| Crystal | Case | Functional | r(Pb-Cl) [angstrom] |
|---|---|---|---|
| gaseous PbCl⁺ | singlet, cation of: lead monochloride | ωB97X-D3(BJ) | 2.336 |
| gaseous PbCl | name: lead monochloride | ωB97X-D3(BJ) | 2.448 |